- SrCaCdS$_{3}$ [C2/c], fixed SrCaMgS$_{3}$ cell: HSE06 calculated smallest direct gap 3.499 eV
- CaFe$_{2}$Si$_{2}$ [I4/mmm], uniaxial [100] strain of +2%, laterally clamped: PBEsol+SOC density of states within about 0.2 eV of the Fermi level 0.879 states/eV per atom, largest spin moment on one atom 1.484 μB, largest orbital moment on one atom, in size 0.044 μB